Compound	System	Functional	Remark	Result
4H-silicon carbide	Ir_i defect, 4H polytype, charge state -1	r²SCAN	-	Bader charge of C (one atom 2.0 Å from the defect's centre) -2.37 e; Bader charge of C (one atom 2.1 Å from the defect's centre) -2.35 e; Bader charge of Si (one atom 2.2 Å from the defect's centre) 2.53 e; Bader charge of C (mean over 2 atoms 2.2 Å from the defect's centre) -2.54 e; Bader charge of Si (mean over 2 atoms 2.3 Å from the defect's centre) 2.63 e; Bader charge of Si (mean over 2 atoms 2.4 Å from the defect's centre) 2.72 e
monoclinic ZrO2(-111) hydroxylated to 4.5 bridged OH groups/nm²	C atom (bonded to 3 H and C; one of 4 alike) of intact adsorbed Si(OEt)4, adsorption density 0.75 nm⁻²	r2SCAN on r2SCAN+rVV10 geometries	a bond of the surface opens	Bader charge of C (ground state) 0.04 e; Bader charge of C (with the core hole, counting its charge) -1.10 e; adsorbate's gain of Bader electrons with the core hole (which overstates the charge transfer) 0.11; range of the initial-state C 1s shifts over the like atoms (highest less lowest) 0.46 eV